Task: estimate the LAK on r2SCAN geometries result for an O atom (bonded to 1 In and 2 Ga; to 1 In and 3 Ga without the defect; 3.30 Å from the defect) at interstitial H (charge -1; as a hydroxyl; nearest metals In at 2.7 Å, In at 2.9 Å, Ga at 3.1 Å, Ga at 3.2 Å and In at 3.2 Å) in amorphous In-Ga-Zn oxide (In:Ga:Zn = 1:2:1) (remark: such values missed their lab check; a learned potential made the glass; metals trap two of the electrons, and in HSE06 such forms are almost never as stable as charge +1; includes a lasting rearrangement of the glass).
Answer: ¹⁷O quadrupole coupling C_Q (eQV_zz/h) 4.60 MHz

Q: What does HSEsol give for Y_Hf–Nb_Hf in m-HfO2 (lowest-energy configuration for each charge state) (remark: not checked against measurements)?
A: The relaxation volume in charge state +1 with the Fermi level at the valence band maximum is 1.6 Å^3 and the ΔV_rel (q = +1, EF = EC) is 3.4 Å^3.

Task: estimate the rev-vdW-DF2 result for an ordered monolayer of the phosphonic acid C6H7O3P (R-PO(OH)2 → RPO3H* + ½ H2, R = phenyl) on bare CoSi2(111), ending in a Si-Co-Si trilayer (4.1 molecules per nm², 2 per cell) (remark: this kind of calculation missed its lab check; such tilts were far too large; a proton has passed between the heads, so the equation gives their average form; includes a rearrangement of the surface).
Answer: mean tilt angle θ of the tails relative to the surface normal 20.5 deg

Q: What does LAK on r2SCAN geometries give for cubic BN (F-43m) with S at 6.25% of the N positions and a dopant density of 5.3 × 10²¹ /cm³ (periodic neutral impurities, r2SCAN lattice of the undoped host, spin-orbit coupling neglected) (remark: the same calculation in HSE06 missed its lab check)?
A: The computed change in Eg on adding as many electrons to the undoped host in jellium is -0.099 eV, the optical effective mass of the undoped host with the same number of electrons added in a jellium background is 0.482 m0 and the unscreened ħω_p (undoped host, same electron count, jellium background) is 3.90 eV.

Task: estimate the r2SCAN ΔSCF result for an O atom (bonded to 3 Zr at 2.04 to 2.16 Å; 4.5 Å into the amorphous ZrO2 from the electrode's outer plane) in a stack of Pt(111)/a-ZrO2/Pt(111) (remark: atoms' shifts narrowly missed their lab check; one small model of the interface; the oxide's binding energies are probably too high).
Answer: O 1s XPS peak position in binding energy (EF = 0, calibrated to one measured peak) 529.23 eV

Q: What does HSE06 on r2SCAN geometries give for an O atom (bonded to 1 Ga and 2 Zn; 3.93 Å from the defect) at interstitial H (charge -1; as H on metal; nearest metals Ga at 1.5 Å, Ga at 2.6 Å, Zn at 2.9 Å, Zn at 3.0 Å and Ga at 3.1 Å) in a-GaZnO (Ga:Zn = 1:2) (remark: such values missed their lab check; a learned potential made the glass; usually not the lowest form at this charge; includes a lasting rearrangement of the glass)?
A: The ¹⁷O quadrupole coupling C_Q (eQV_zz/h) is 5.39 MHz.

Task: estimate the DFT-PBEsol result for interstitial Cr (Cr_i) diffusion in bixbyite In2O3 (space group Ia-3) (path: the lowest for long-range travel, charge +3) (remark: depends on the cell's size; a rival form or path lies close; the supercell may bias an open shell's anisotropy; not checked against measurements).
Answer: lowest principal component of the activation elastic dipole tensor, transition state minus the orientation average of the ground state (positive if the crystal expands) -8.0 eV, middle principal value of the elastic dipole difference between the transition state and the orientational average of the ground state, positive for expansion 11.3 eV and largest eigenvalue of ΔPij = Pij(saddle) − ⟨Pij(ground state)⟩ averaged over orientations (positive for lattice expansion) 15.9 eV

Task: estimate the DFT-r2SCAN result for a Ga atom (bonded to 4 O at 1.81 to 1.87 Å) (the 3rd highest in coupling of 3 such) in amorphous Ga-Zn oxide (Ga:Zn = 1:5) (defect-free, quenched sample 6) (remark: such values missed their lab check; a learned potential made the glass).
Answer: ⁷¹Ga QCC (C_Q) -15.1 MHz and ηQ 0.59